Simulation summary

B-Nb₂O₅ (C2/c), Na incorporated on the Nb sublattice (Na_Nb) by r²SCAN → distance from the Na atom to its nearest neighbour, O (charge 0) 2.16 Å, displacement of the Na atom from the lattice site (charge 0) 0.23 Å, distance from the Na atom to its nearest neighbour, O (charge -4) 2.14 Å, displacement of the Na atom from the lattice site (charge -4) 0.11 Å